Calculated properties

| crystal | system | functional | remark | ¹¹⁵In hyperfine tensor average (A_xx + A_yy + A_zz)/3 [MHz] | ¹¹⁵In A-tensor principal value (smallest by absolute value) [MHz] | ¹¹⁵In hyperfine interaction along the principal axis of second-strongest coupling [MHz] | ¹¹⁵In hyperfine coupling tensor principal component (largest in magnitude) [MHz] |
|---|---|---|---|---|---|---|---|
| non-crystalline InGaZnO4 | In atom (neighbours O at 2.06, 2.22, 2.31 and 2.41 Å; H at 1.88 Å; nearest metal Ga at 3.28 Å; 1.77 Å from the defect) at an O vacancy with one H 2.9 Å away (charge 0; as H on metal; the missing O was bonded to 3 In and 1 Ga; the metals nearest to the vacant site are In at 1.8 Å, In at 2.2 Å, Ga at 2.2 Å, In at 3.4 Å and In at 3.6 Å) | r²SCAN | not checked against measurements; a learned potential made the glass; it may ionize in a larger cell; this method's Ga and In couplings were 30 to 70% too small in two measured radicals; the isotropic part lacks core polarization; this form is never the stable one in HSE06 | 1403 | 1350 | 1352 | 1507 |